Computed values

cubic MnFePtAl (space group #216) | HSE06 (remark: doubtful: the run may have ended in a false, metastable or unconverged electronic or spin state) | atomic volume 14.3 Å³ per atom
tetragonal TaPtCoAl (space group #99) | PBEsol | elastic Debye temperature θD 389.9 K
TlInMo2O8 (space group P-3m1) | r2SCAN | static dielectric constant 9.5
orthorhombic InAl2SbAs2 (space group #71) | r2SCAN (remark: without LO-TO splitting) | ω_max(Γ) 253 1/cm
tetragonal Ta2CrCo (space group #139) | optB86b-vdW | net magnetization 0.26 μB per atom
rhombohedral CaSc2SnO6 (space group #146) | PBEsol | calculated energy gap 3.57 eV
hexagonal Nb2RuAl3 (space group #194) | revTPSS (remark: doubtful: it includes the strain energy of another functional's geometry) | formation energy per atom -0.47 eV per atom
SrCaNI (space group P63mc) | r2SCAN+D4 | mh* (harmonic average over directions) 5.853 m0
Ag5Sn (space group R32) | HSE12 | calculated energy gap 0.00 eV
tetragonal NiAu (space group #129) | LDA+SOC | net magnetization 0.23 μB per atom
orthorhombic indium orthoarsenate (space group #65) | HSE06 | calculated direct gap Eg,dir 1.886 eV | mh* (harmonic average over directions) 1.500 m0
trigonal AlSCl (space group #156), +1.5% uniaxial strain along [1-100] | r2SCAN+D3(BJ) (remark: without LO-TO splitting) | ω_max(Γ) 581 1/cm